- cubic Li$_2$AuGa [F$\bar{4}$3m, no. 216], (331) surface plane: DFT-r2SCAN surface energy per unit area 0.86 J/m²
- monoclinic AgMg$_2$InS$_4$ [Cm, no. 8], (100) surface plane: DFT-r2SCAN (remark: may be polar) surface energy per unit area 0.57 J/m²
- Y$_2$MgSe$_4$ spinel, (100) surface plane: r2SCAN+rVV10 surface energy per unit area 0.66 J/m²
- Sc2Zn16Ge [R3m], (21-31) surface: DFT-r2SCAN surface energy per unit area 1.11 J/m²
- YPt3Ge [P4mm]: r2SCAN+rVV10 magnetic moment 0.00 μB/atom
- Ca3Pd4As4 [Immm], (017) surface: DFT-r2SCAN surface energy per unit area 0.77 J/m²
- monoclinic Y$_3$Ga$_3$Al [C2/m, no. 12]: DFT-r2SCAN (remark: the magnetic order is undecided) magnetic moment 0.18 μB/atom
- orthorhombic ScReAl [Cmcm, no. 63]: DFT-r2SCAN shear modulus 71 GPa, elastic modulus (E) 185 GPa